{"compound": "TiPd4Au3", "space_group": "I4/mmm", "system": "neutral Au-on-Ti antisite, 32-atom cell", "method": "HSE03", "density of states N(E) averaged over approximately EF ± 0.4 eV [states/eV per atom]": 0.364}
{"compound": "MgYHgTl", "space_group": "Imm2", "method": "PBEsol", "a [Å]": 5.070, "b-axis length [Å]": 5.100, "unit cell dimension c [Å]": 7.197, "density ρ [g/cm³]": 9.248, "mean nearest-neighbour (NN) spacing [Å]": 3.102, "avg. distance from Tl to its 8 NNs [Å]": 3.115}
{"compound": "InAs (indium monoarsenide)", "space_group": "P42/mnm", "method": "HSE06", "calculated band gap [eV]": 0.5, "experimental value": "InAs (zincblende, F-43m): band gap 0.36 eV (298 K)"}
{"compound": "Ti5Al", "space_group": "Cmmm", "method": "r2SCAN+D3(BJ)", "formation enthalpy [eV atom⁻¹]": -0.2}
{"compound": "BaPtP2", "space_group": "P2/m", "system": "nickel-on-platinum substitution (Ni_Pt), substituted fraction x = 1/8", "method": "r2SCAN", "a [Å]": 4.556, "b-axis length [Å]": 3.900, "unit cell dimension c [Å]": 5.278, "average distance from the dopant site to its 4 nearest neighbors [Å]": 2.279, "change in average atomic volume [%]": -1.234}
{"compound": "In12GaSn3", "space_group": "P4/mmm", "method": "r2SCAN", "remark": "doubtful", "density of states N(E) averaged over approximately EF ± 0.4 eV [states/eV per atom]": 0.485}
{"compound": "Li2TeF6", "space_group": "P-31m", "method": "PBEsol", "hole eff. mass (directional harmonic avg.) [mₑ]": 1.418, "polycrystalline shear modulus in the Voigt-Reuss-Hill approximation [GPa]": 31.18, "E_Hill [GPa]": 78.78, "second-order elastic constant C11 [GPa]": 88.37, "second-order elastic constant C12 [GPa]": 30.41}
{"compound": "AlHfNbO6", "space_group": "P42nm", "system": "nitrogen-on-oxygen substitution (N_O) (site 1 of 3), N doping level: 4.17%", "method": "PBEsol", "net spin magnetisation per cell [μB]": 1, "largest local spin magnetic moment μ_spin [μB]": 0.609}
{"compound": "BaMg6Zn4", "space_group": "P-6m2", "system": "neutral zinc vacancy (V_Zn) (8-fold site), vs. pure elements, 33 atoms/cell", "method": "HSE06", "remark": "doubtful: it includes the strain energy of another functional's geometry", "E_form [eV]": 1.1}
{"compound": "(110)-oriented LaNi3Zn2 surface", "space_group": "Cmcm", "system": "18.4 Å thick layer", "method": "vdW-DF3-opt2", "remark": "doubtful: it includes the strain energy of another functional's geometry", "specific surface energy [J/m2]": 1.5}
{"compound": "RhCo", "space_group": "P3m1", "method": "HSE06", "density of states N(E) averaged over approximately EF ± 0.4 eV [states/eV per atom]": 0.464, "spin polarization near EF [%]": -33.96, "largest local spin magnetic moment μ_spin [μB]": 2.424}
{"compound": "(11-20)-oriented ordered In0.75Al0.25Sb surface", "space_group": "P3m1", "system": "6.8 Å thick layer", "method": "r2SCAN", "specific surface energy [J/m2]": 0.4}
{"compound": "CuAg2O", "space_group": "C2/m", "method": "PBEsol", "density of states N(E) averaged over approximately EF ± 0.4 eV [states/eV per atom]": 0.302, "polycrystalline shear modulus in the Voigt-Reuss-Hill approximation [GPa]": 34.11, "E_Hill [GPa]": 93.95, "max. Γ phonon freq. (computed cell) [cm⁻¹]": 425.3, "mixing enthalpy with respect to P-31m Ag3O and P-31m Cu3O [meV/atom]": 8.065, "Poisson's ratio from the Hill-averaged bulk and shear moduli": 0.377}
{"compound": "Al6As5Se", "space_group": "C2/m", "method": "SOGGA", "cell volume per atom [Å3/atom]": 18}
{"compound": "Hf3TiNbN5", "space_group": "R3m", "system": "neutral Nb vacancy, 40-atom cell", "method": "r2SCAN", "density of states N(E) averaged over approximately EF ± 0.4 eV [states/eV per atom]": 0.330}
{"compound": "Li6S2Se", "space_group": "C2/m", "system": "arsenic-on-sulfur substitution (As_S), substituted fraction x = 1/8", "method": "WC", "net spin magnetisation per cell [μB]": 1, "largest local spin magnetic moment μ_spin [μB]": 0.438}
{"compound": "Sc4GeO8", "space_group": "C2/m", "system": "neutral oxygen vacancy (V_O) (next to 2 Ge and 1 Sc), 26 atoms/cell", "method": "HSE06", "calculated largest spacing between adjacent energy levels near the Fermi level [eV]": 3.554, "calculated HOMO-LUMO gap [eV]": 3.554}
{"compound": "K2GeCl6", "space_group": "I4/m", "system": "neutral H interstitial, 36-atom cell, from the pure elements", "method": "PET-OMat-S (machine-learned potential)", "E_form [eV]": 0.2}
{"compound": "(100)-oriented Mg4PdAl surface", "space_group": "I422", "system": "13.4 Å thick layer", "method": "r2SCAN", "E_vac − EF [eV]": 3.5}
{"compound": "Nb2Co3Al", "space_group": "P63/mmc", "method": "PBEsol", "calculated band gap [eV]": 0.0}
{"compound": "(110)-oriented Zr2Co2Sn surface", "space_group": "Cmmm", "system": "14.9 Å thick layer", "method": "r2SCAN", "density of states N(E) averaged over approximately EF ± 0.2 eV [states/eV per atom]": 0.860}
{"compound": "(100)-oriented ScGeTaO6 surface", "space_group": "P42nm", "system": "7.0 Å thick layer", "method": "SevenNet-0 (machine-learned potential)", "specific surface energy [J/m2]": 0.9}
{"compound": "GeSe2 (germanium(IV) selenide)", "space_group": "P3121", "method": "OFR2", "cell volume per atom [Å3/atom]": 26}
{"compound": "Sc2Ga3AlN6", "space_group": "C2/m", "system": "carbon-on-nitrogen substitution (C_N) (next to 2 Al, 1 Ga and 3 Sc), substituted fraction x = 1/18", "method": "r2SCAN", "calculated largest spacing between adjacent energy levels near the Fermi level [eV]": 1.764, "calculated HOMO-LUMO gap [eV]": 0.000}
{"compound": "TaNb4VC3", "space_group": "P3m1", "system": "neutral tantalum self-interstitial (Ta_i), vs. pure elements, 36 atoms/cell", "method": "PBEsol", "remark": "doubtful: a label or description may not fit the structure that was computed", "E_form [eV]": 7.3}
{"compound": "AgCdInS3", "space_group": "Cm", "method": "r2SCAN+D3(BJ)+SOC", "remark": "doubtful: it includes the strain energy of another functional's geometry", "formation enthalpy [eV atom⁻¹]": -0.7}
{"compound": "HfNbCS", "space_group": "P-6m2", "system": "titanium-on-niobium substitution (Ti_Nb), substituted fraction x = 1/8", "method": "rev-vdW-DF2", "remark": "doubtful: it includes the strain energy of another functional's geometry", "ΔE_sub [eV]": -0.9}
{"compound": "SrPdAg", "space_group": "Imma", "method": "PBEsol", "elastic-constant Debye temperature TD [K]": 238.4}
{"compound": "Sc2Rh5CuB2", "space_group": "P4/mbm", "system": "neutral scandium on the rhodium site (Sc_Rh) (4-fold site), vs. pure elements, 40 atoms/cell", "method": "PBEsol", "E_form [eV]": 1.7}
{"compound": "(11-20)-oriented Ba2CaBiO6 surface", "space_group": "R-3", "system": "12.3 Å thick layer", "method": "HSE06", "remark": "doubtful: it includes the strain energy of another functional's geometry", "specific surface energy [J/m2]": 0.8}
{"compound": "SrCu2O3", "space_group": "Cmmm", "system": "silver-on-copper substitution (Ag_Cu), substituted fraction x = 1/12", "method": "r2SCAN+SOC", "density of states N(E) averaged over approximately EF ± 0.4 eV [states/eV per atom]": 0.303}
{"compound": "(10-10)-oriented RhNiP surface", "space_group": "P-62m", "system": "20.4 Å thick layer", "method": "r2SCAN", "density of states N(E) averaged over approximately EF ± 0.2 eV [states/eV per atom]": 0.498}